PBEsol gives B substituting for Si in SnGe6Si in Cm (1 in 4) an a-axis lattice constant of 14.95 Å, a length of lattice vector b of 4.015 Å, a cell length c of 6.951 Å, an average bond length at the dopant site (4 nearest neighbors) of 2.202 Å and a ΔV/V (per-atom volumes) of -2.775 %.

r2SCAN gives SrSc2O4 in Fd-3m an a-axis lattice constant of 9.256 Å.

r2SCAN gives In₂Pd₉Y in P4/mmm an a-axis lattice constant of 4.042 Å and a cell length c of 12.05 Å.

r2SCAN gives YAg2Si2 in I4/mmm an a-axis lattice constant of 4.134 Å and a cell length c of 10.75 Å.

r2SCAN gives indium on the calcium site in AuScCaSe₃ in P2₁/m (1 of 4 replaced) an a-axis lattice constant of 8.107 Å, a length of lattice vector b of 3.932 Å, a cell length c of 9.081 Å, an average bond length at the dopant site (7 nearest neighbors) of 3.082 Å and a ΔV/V (per-atom volumes) of 3.287 %.

r2SCAN gives TaHfN₂ in P-3m1 an a-axis lattice constant of 2.999 Å, a cell length c of 5.828 Å, a density of 14.17 g/cm3, a mean NN distance of 2.246 Å and a minimum interatomic distance of 2.229 Å.

r2SCAN predicts that chlorine on the oxygen site (site 3 of 11) in Magnéli phase Ti₆O₁₁ (1 of 22 replaced) has an a-axis lattice constant of 5.634 Å, a length of lattice vector b of 7.322 Å, a cell length c of 9.722 Å, an average bond length at the dopant site (3 nearest neighbors) of 2.354 Å and a ΔV/V (per-atom volumes) of 3.818 %.

r2SCAN predicts that MnPdCaGe₂ in I-4m2 has an a-axis lattice constant of 4.195 Å, a cell length c of 10.64 Å, a density of 6.147 g/cm3, a mean NN distance of 2.658 Å and a minimum interatomic distance of 2.511 Å.

r2SCAN predicts that a substitutional lead dopant (site 1 of 2) in Ge in P4₃2₁2 (1 of 48 replaced) has an a-axis lattice constant of 5.977 Å, a cell length c of 7.138 Å, an average bond length at the dopant site (4 nearest neighbors) of 2.690 Å and a ΔV/V (per-atom volumes) of 1.295 %.

r2SCAN predicts that lead on the magnesium site (6-fold site) in Mg₅Sr in P6/mmm (doped with 3.33% lead) (remark: doubtful: differences from other cells or methods may come from unequal k-meshes, smearings or other settings) has an a-axis lattice constant of 6.204 Å, a cell length c of 5.025 Å and an average bond length at the dopant site (6 nearest neighbors) of 3.105 Å.

r2SCAN gives gallium on the indium site in InZr₃C in Cmcm (1 of 6 replaced) an a-axis lattice constant of 3.431 Å, a length of lattice vector b of 11.92 Å, a cell length c of 9.261 Å, an average bond length at the dopant site (8 nearest neighbors) of 2.981 Å and a ΔV/V (per-atom volumes) of -1.169 %.

r2SCAN gives nickel on the copper site (next to 8 Al and 3 Co) in Al₆Cu₂CoIr in P3m1 (doped with 25% nickel) an a-axis lattice constant of 4.085 Å, a cell length c of 10.01 Å, an average bond length at the dopant site (11 nearest neighbors) of 2.566 Å and a ΔV/V (per-atom volumes) of -0.798 %.

r2SCAN+D3(BJ) predicts that TiSe₂ in C2/m has an a-axis lattice constant of 6.122 Å, a length of lattice vector b of 3.532 Å and a cell length c of 6.562 Å.

r2SCAN gives aluminum on the vanadium site in Cu3Au-type Pt₃V (1 of 8 replaced) an a-axis lattice constant of 3.899 Å, an average bond length at the dopant site (12 nearest neighbors) of 2.766 Å and a ΔV/V (per-atom volumes) of -0.152 %.

PBEsol predicts that Mg2MnIr5B2 in P4/mbm (remark: not the ground state) has an a-axis lattice constant of 9.355 Å and a cell length c of 2.901 Å.

r2SCAN predicts that HfCuP₂ in P4/nmm has an a-axis lattice constant of 3.569 Å, a cell length c of 9.283 Å, a density of 8.538 g/cm3, a mean NN distance of 2.509 Å and a minimum interatomic distance of 2.417 Å.

r2SCAN predicts that germanium on the molybdenum site (site 2 of 2) in Mo₂Zn₃O₉ in P2₁/m (1 of 4 replaced) has an a-axis lattice constant of 7.660 Å, a length of lattice vector b of 7.039 Å, a cell length c of 8.176 Å, an average bond length at the dopant site (4 nearest neighbors) of 1.759 Å and a ΔV/V (per-atom volumes) of -3.283 %.

r2SCAN predicts that Ga₅Zn₃ in R-3m has an a-axis lattice constant of 6.242 Å, a cell length c of 11.89 Å, a density of 6.762 g/cm3, a mean NN distance of 2.679 Å and a Ga–neighbour distance averaged over the 6 closest atoms of 2.679 Å.

r2SCAN predicts that Zr₇C₃N₄ in Cm has an a-axis lattice constant of 5.686 Å, a length of lattice vector b of 3.283 Å and a cell length c of 18.86 Å.

r2SCAN gives Ba substituting for Rb in Cs2RbK2CuSb2 in R-3m (1 in 4) an a-axis lattice constant of 6.213 Å, a cell length c of 28.22 Å, an average bond length at the dopant site (14 nearest neighbors) of 4.017 Å and a ΔV/V (per-atom volumes) of -0.625 %.

r2SCAN predicts that Al₃AuSc₂ in P6₃/mmc has an a-axis lattice constant of 5.373 Å, a cell length c of 8.550 Å, a density of 5.715 g/cm3, a mean NN distance of 2.784 Å and a minimum interatomic distance of 2.616 Å.

PBEsol predicts that SnInNi₆ in P4/mmm has an a-axis lattice constant of 3.681 Å and a cell length c of 7.354 Å.

HSE06 predicts that cadmium on the copper site in CuLi₅O₄ in C2/m (1 of 7 replaced) has an a-axis lattice constant of 4.614 Å, a length of lattice vector b of 9.249 Å, a cell length c of 4.601 Å, an average bond length at the dopant site (4 nearest neighbors) of 2.061 Å and a ΔV/V (per-atom volumes) of 1.885 %.

r2SCAN gives WRhPt3Ni in Cmcm an a-axis lattice constant of 2.750 Å, a length of lattice vector b of 14.09 Å, a cell length c of 8.871 Å, a density of 17.98 g/cm3, a mean NN distance of 2.666 Å and a minimum interatomic distance of 2.652 Å.